Computed values

δ-NbN(100)/rhombohedral Bi2Te2Se(0001) interface / r2SCAN+rVV10 / smallest cross-interface atomic separation 3.04 Å / interface dipole barrier -0.963 eV
trigonal HfTe2(0001)/tetragonal InGaAs2(112) [zincblende (110)] interface / r2SCAN+rVV10 / smallest cross-interface atomic separation 3.58 Å / interface dipole barrier 0.00865 eV
P6222 CrSi2(10-10) on Fm-3m KCl(100), fit 2 / r2SCAN+rVV10 / smallest cross-interface atomic separation 2.34 Å
tetragonal Sn(110)/tetragonal Ca4As2O(001) interface / r2SCAN+rVV10 / smallest cross-interface atomic separation 2.77 Å / interface dipole barrier 1.63 eV
Im-3m Nb(110) on F-43m AlSb(110) / r2SCAN+rVV10 / smallest cross-interface atomic separation 2.68 Å / interface dipole barrier 0.288 eV
tetragonal TaO2(100)/cubic Ar(111) interface / r2SCAN+rVV10 / smallest cross-interface atomic separation 3.09 Å / interface dipole barrier 0.298 eV
zircon-type HfSiO4(110)/tetragonal AgLaOS(001) interface / r2SCAN+rVV10 / smallest cross-interface atomic separation 2.23 Å / interface dipole barrier -0.0475 eV
bcc Li(111)/rhombohedral MoS2(0001) interface / r2SCAN+rVV10 / smallest cross-interface atomic separation 2.41 Å / interface dipole barrier -1.88 eV
fcc Al(100)/tetragonal Cu2CdGeSe4(001) interface / r2SCAN+rVV10 / smallest cross-interface atomic separation 2.52 Å / interface dipole barrier -0.0239 eV
4H SiC(0001)B/hexagonal GaN(0001)A interface, fit 3 / r2SCAN+rVV10 / smallest cross-interface atomic separation 1.94 Å
MAX-phase Ti2AlN(0001)/tetragonal AgGaS2(103) interface / r2SCAN+rVV10 / smallest cross-interface atomic separation 2.39 Å / interface dipole barrier -0.614 eV
tetragonal TiAl(101)/orthorhombic Ag5SbS4(110) interface / r2SCAN+rVV10 / smallest cross-interface atomic separation 2.31 Å / interface dipole barrier -0.755 eV